First-principles data

Calculations on a single quintuple layer of Al₂SeTe₂ in the α-In₂Se₃ type with Te-Al-Se-Al-Te atomic sheets from the bottom (in a form that is polar, but stacked as AbBaC, on the polar form's lattice) with PBEsol (remark: not checked against measurements; the gap closes away from the polar form, so it's sensitive to the k-mesh) yield an energy difference ΔE with respect to the polar phase of 18.17 meV per 5-atom cell.
Calculations on α-In₂Se₃-type GaInS₃ QL, atomic order S-Ga-S-In-S (bottom first) (ref. polar phase with the 4-coordinated metal on the bottom, reversed-polarization state, fully relaxed lattice) with r2SCAN (remark: not checked against measurements) yield an energy difference ΔE with respect to the polar phase of 554.87 meV per 5-atom cell.